DFT results

monoclinic Hf4Se8Te2Zr in #8, 2D form, 2 monolayers | LDA | work function Φ: 5.3 eV